- gas-phase reaction BMe2(iBu) → BMe2 + iBu: PBE0-D3(BJ) initial-state B-C bond length for the ligand that is lost 1.571 Å, total bond order to the leaving ligand (Wiberg-Mayer analysis) 1.01, relaxed force constant of the dissociating bond 356 N/m, net charge on the dissociating ligand in the undissociated reactant from Bader analysis -0.66 e, D_e to unrelaxed fragments 471 kJ/mol
- Ti(N(CH3)2)3Cp adsorbed on N/Ti-terminated TiN(100): detailed balance with unit sticking on rev-vdW-DF2 (remark: this method missed its lab check on binding energies) log10(k_d/s⁻¹) for desorption at 200 °C 10.6, log10(k_d/s⁻¹) for desorption at 300 °C 12.1, log10(k_d/s⁻¹) for desorption at 400 °C 13.1
- SiO₂ on pseudomorphic Si₀.₅Ge₀.₅(001) with the in-plane lattice constant of Si, Si dangling bond (backed by two Si and one Ge, a centre of the Pb family) with B in place of the Si near the interface, 0.9 Å into the Si0.5Ge0.5 from interface 1: HSE06 (remark: one site in one model) total spin moment in charge state -1 1 μ_B, shortest bond distance from the B atom, to a neighbouring Si, charge state -1 1.939 Å, IAO partial charge on B (charge state -1) -0.78 e, max. Hirshfeld spin per atom (B, q = -1) 0.45 μ_B
- amorphous SiO2 with 4.1 OH per nm², reaction Mo(CO)6 → Mo(CO)5* + CO at a full inhibitor layer of methanesulfonic acid (bound by MeSO3H + OH* → CH3SO3* + H2O; 3.4 per nm²), less one molecule per cell,, 1.45 nm² cell: r2SCAN+rVV10 (remark: not checked against measurements; one patch of a glass that a learned potential made; the slab has a lower form) E_TS − E(separated reactants) 0.62 eV, activation energy from the adsorbed state 1.51 eV, ΔE‡ shift of the TS level by the inhibitor (inhibited − uninhibited, best site on each) 0.25 eV, energy of the adsorbed products relative to the separated reactants 0.52 eV, reaction energy from the separated reactants to the separated products 0.77 eV
- MeCHO adsorbed on hydroxylated monoclinic ZrO2(-111), with 4.5 bridging OH per nm², coverage 0.75 per nm², intact: r2SCAN+rVV10 (remark: a bond of the surface opens) shortest bond from adsorbate O to surface Zr 2.06 Å, shortest bond from adsorbate C to surface O 1.49 Å, largest change in C–O bond distance upon adsorption 0.153 Å, largest change in C–H bond distance upon adsorption -0.017 Å, maximum change in C–C bond length upon adsorption 0.017 Å
- P_Si in CoSi₂(111) (Si termination, depth 6.1 Å): r2SCAN+rVV10 on rescaled rev-vdW-DF2 geometries (remark: the same calculation in rev-vdW-DF2 missed its lab check on pure metals; the thin clean slab is slightly more stable with its upper planes slid) substitution energy of P for Si (P referenced to gas-phase PH₃ minus 3/2 H₂, Si to solid Si) -0.14 eV
- dissociation of gaseous Mo(PF₃) into Mo and PF₃: CCSD(T)//ωB97X-D3(BJ) (remark: not checked against measurements; a ground state's spin is unsure) BDE(0 K) 0.07 eV
- near-interfacial oxygen vacancy in the HfO₂/Si(001) system, 6.6 Å into the amorphous HfO2 from interface 2, the lower (001) face of Si against HfO2, at a site bonded to 3 Hf: HSE06 (remark: one site in one model; one charge is only metastable; a lower structure may be missing; this method missed its lab check; includes rebonding) total mass-weighted displacement, +2/0 23.0 amu^½ Å
- gas-phase reaction PtF4 → PtF3 + F: PBE0-D3(BJ) (remark: not checked against measurements; spin-orbit coupling is treated only roughly) bond strength as the dissociation enthalpy at T = 298 K 287.7 kJ/mol, reaction entropy at 298 K and 1 bar 151 J/(mol K)
- a Si dangling bond (backed by three Si) near the interface of SiO2 on Si(001), 0.7 Å into the Si from interface 2, total charge 0, reaction: Si• + H2 → Si-H + H: r2SCAN+rVV10 (remark: one path at one site in one model; the released atom ends up bonded, not free; an end point may not be fully relaxed; the same calculation in HSE06 missed its lab check) energy of the initial state with respect to the neutral dangling bond plus free H₂ -0.10 eV, final-state energy, E_FS, with the bare neutral dangling bond and H₂ in the gas phase as the energy zero 0.01 eV, reaction energy from isolated reactants to isolated products 1.22 eV
- Mg and Mo co-doped wurtzite GaN (6.25% and 2.08% of cation sites, respectively), stress-free, one quasi-random Ga44Mg3MoN48 cell, single domain: r2SCAN (remark: the same calculation in r2SCAN+rVV10 missed its lab check) piezoelectric coefficient d33 3.0 pm/V, piezoelectric coefficient d31 -1.5 pm/V, piezoelectric coefficient d15 -2.9 pm/V, film piezoelectric modulus d33,f under substrate clamping, along c 2.18 pm/V
- a-TiO₂, reaction Ti-O + H2 → Ti-H + H-O of one molecule with one Ti-O bond, at one 1.92 Å bond picked as typical, with the attacked Ti bonded to 6 O, and the leaving O to 3 Ti at angles of 102° and 160° to the bond, at the transition state: r2SCAN+rVV10 (remark: a learned potential made the glass; reducing the cations instead may be far more favourable; the attacked bond doesn't fully break) net Bader charge of the titanium atom under attack 2.22 e, Bader charge of the leaving oxygen -1.24 e, net atomic charge of the molecule's attacking H from Bader analysis -0.34 e, Bader charge q(H) of the transferred atom 0.50 e
- amorphous mixed oxide of indium, gallium and zinc in the atomic proportions 1:4:1, H atom (of a hydroxyl; nearest O at 0.976 and 2.06 Å; its O has Ga at 1.97 Å (which has 5 O), Ga at 2.03 Å (5 O)) at interstitial H (charge +1; as a hydroxyl; nearest metals Ga at 2.5 Å, Ga at 2.5 Å, Ga at 2.7 Å, Ga at 2.7 Å and Ga at 2.8 Å): HSE06 on r2SCAN geometries (remark: such values missed their lab check, which had only other elements; a learned potential made the glass) C_Q(²H) 0.265 MHz, asymmetry parameter of the nuclear quadrupole interaction 0.03
- monoanion [WF₇]⁻ in water solution, capped octahedral, singlet: B3LYP-D4/C-PCM with no outer waters highest normal-mode frequency (harmonic) 681 cm^-1
- the 180° domain wall on (21-30) in wurtzite InN, an IDB* with a kink every 2½ cells, whose step moves those kinks, at +4% biaxial strain across the polar axis: HSE06 on r2SCAN+rVV10 geometries (remark: not checked against measurements) wall energy 178.5 mJ/m², barrier to domain-wall propagation by one step, whole wall moving together 86.3 mJ/m²
- hydroxylated monoclinic HfO2(-111), with 2.3 terminal OH and 2.3 bridging OH per nm², surface Hf atom (bonded to 6 O, and to Cl of the adsorbate; 1.6 Å below the adsorbate-free surface's top heavy atom) beside intact adsorbed SiMe3Cl, coverage 0.76 per nm²: r2SCAN ΔSCF on r2SCAN+rVV10 geometries (remark: its lab check passed, but had no case like this; at best metastable, as a reacted form is lower; less sure for a transition metal in a compound) XPS chemical shift of Hf 4f7/2 from the substrate component 0.29 eV, initial-state Hf 4f7/2 chemical shift referenced to the substrate signal 0.23 eV, final-state contribution to the Hf 4f7/2 core-level shift relative to the substrate peak 0.06 eV